the reaction HCOOH* → HCO* + OH* on Ir(211)
functional: harmonic transition-state theory on r2SCAN+rVV10//rev-vdW-DF2
remark: the same calculation in rev-vdW-DF2 missed its lab check on barriers
lg(k_fwd/s⁻¹) at 200 °C: 7.2
lg(k_fwd/s⁻¹) at 300 °C: 8.0
lg(k_fwd/s⁻¹) at 400 °C: 8.5
log10 of the reverse reaction rate per site in s⁻¹ at unit coverages and 300 °C: -0.9
reactive sticking coefficient at 300 °C (log10): 0.0

decomposition of adsorbed Ru(PF₂)₂(PF₃)₂ to adsorbed Ru(PF₂)₂(PF₃) and adsorbed PF₃ on the Ru(0001) surface
functional: harmonic transition-state theory on rev-vdW-DF2
remark: this method missed its lab check on barriers
lg(k_fwd/s⁻¹) at 200 °C: 5.7
lg(k_fwd/s⁻¹) at 300 °C: 6.9
lg(k_fwd/s⁻¹) at 400 °C: 7.7

reaction Ta(N(CH3)2)2* + H* → Ta(N(CH3)2)* + HN(CH3)2* on Si-terminated TaSi2(10-12)
functional: harmonic transition-state theory on optB88-vdW//rev-vdW-DF2
remark: the same calculation in rev-vdW-DF2 missed its lab check on barriers
common logarithm of the rate constant of the forward reaction in s⁻¹ per site, at 200 °C and unit coverages: 1.1
common logarithm of the rate constant of the forward reaction in s⁻¹ per site, at 300 °C and unit coverages: 3.4
common logarithm of the rate constant of the forward reaction in s⁻¹ per site, at 400 °C and unit coverages: 5.0
log10 of the reverse reaction rate per site in s⁻¹ at unit coverages and 300 °C: 7.2

the reaction Mo(PhEt)2* → Mo(PhEt)* + PhEt* on Mo(110) precovered with 9.1 H per nm², 1.75 nm² cell, PhEt: ethylbenzene
functional: harmonic transition-state theory on rev-vdW-DF2
remark: this method missed its lab check on clean surfaces' barriers; the path may rise further; only an estimate, as no saddle converged; may be too fast, as any rise to the separated fragments isn't counted
lg(k_fwd/s⁻¹) at 200 °C: -0.1
lg(k_fwd/s⁻¹) at 300 °C: 2.1
lg(k_fwd/s⁻¹) at 400 °C: 3.7